First-principles data

compound & system & functional & CBM depth below vacuum [eV] \\
\hline
WS$_{2}$ (tungsten disulfide) & 2D sheet & GGA-PBEsol & 3.8 \\